Crystal; Method; Remark; Result
gas-phase reaction Zr(NMe2)4 + H2O → Zr(NMe2)3(OH) + HNMe2; transition-state theory on ωB97M(2)//PBE0-D3(BJ); "not checked against measurements; the reactants first form a complex; the barrier from the reactants' complex may be much higher"; "log10(k′/s⁻¹), with k′ the pseudo-first-order rate constant at 100 Pa co-reactant and 200 °C 4.8; log10(k′/s⁻¹), with k′ the pseudo-first-order rate constant at 100 Pa co-reactant and 300 °C 4.4; log10(k′/s⁻¹), with k′ the pseudo-first-order rate constant at 100 Pa co-reactant and 400 °C 4.1"
the gas-phase reaction Al(NEtMe)3 + H2O → Al(NEtMe)2(OH) + HNEtMe; transition-state theory on ωB97M-V//PBE0-D3(BJ); "not checked against measurements; the saddle lies below the separated products; the reactants first form a complex; the barrier from the reactants' complex may be much higher"; "log10(k′/s⁻¹), with k′ the pseudo-first-order rate constant at 100 Pa co-reactant and 300 °C 6.3; log10(k′/s⁻¹), with k′ the pseudo-first-order rate constant at 100 Pa co-reactant and 400 °C 5.6"
gas-phase reaction AuMe3(PMe3) + NH3 → AuMe2(NH2)(PMe3) + CH4; transition-state theory on CCSD(T)//PBE0-D3(BJ); "not checked against measurements; the barrier from the reactants' complex may be much higher"; "log10(k′/s⁻¹), with k′ the pseudo-first-order rate constant at 100 Pa co-reactant and 200 °C -17.1; log10(k′/s⁻¹), with k′ the pseudo-first-order rate constant at 100 Pa co-reactant and 300 °C -13.6; log10(k′/s⁻¹), with k′ the pseudo-first-order rate constant at 100 Pa co-reactant and 400 °C -11.2"
the gas-phase reaction BH3 + H2S → BH2(SH) + H2; transition-state theory on r2SCAN-D4//PBE0-D3(BJ); "not checked against measurements; the barrier from the reactants' complex may be much higher"; "log10(k′/s⁻¹), with k′ the pseudo-first-order rate constant at 100 Pa co-reactant and 200 °C 4.7; log10(k′/s⁻¹), with k′ the pseudo-first-order rate constant at 100 Pa co-reactant and 300 °C 4.5; log10(k′/s⁻¹), with k′ the pseudo-first-order rate constant at 100 Pa co-reactant and 400 °C 4.4"